Simulation summary

| compound | symmetry | system | theory | result |
|---|---|---|---|---|
| 4H-SiC | P6₃mc | vanadium-for-Si substitution neighboring a F-for-C substitution, 4H polytype, charge -1, spin 3/2, on the hexagonal site of Si and the quasi-cubic site of C, about Cs symmetry, nucleus: C with 3 Si at 1.84 to 1.85 Å and 1 V at 2.13 Å, 2.13 Å from the atom with the most spin, mean of 2 alike | PBEsol on HSE06 geometries | isotropic ¹³C hyperfine coupling a -6.61 MHz; axial ¹³C hyperfine coupling b (A∥ = a + 2b) -0.50 MHz; net spin on the atom (in its Voronoi cell) 0.022 electrons |
| cubic diamond (C) | - | Si at a substitutional site neighboring Be at a substitutional site, charge -1, spin 1/2, about C3v symmetry, nucleus: C with 4 C at 1.52 to 1.55 Å, 2.66 Å from the atom with the most spin, mean of 3 alike | DFT-HSE06 | isotropic ¹³C hyperfine coupling a 9.84 MHz; axial ¹³C hyperfine coupling b (A∥ = a + 2b) 1.76 MHz; net spin on the atom (in its Voronoi cell) 0.013 electrons; net s spin on the atom (in its PAW sphere) 0.002 electrons; net p spin on the atom (in its PAW sphere) 0.008 electrons |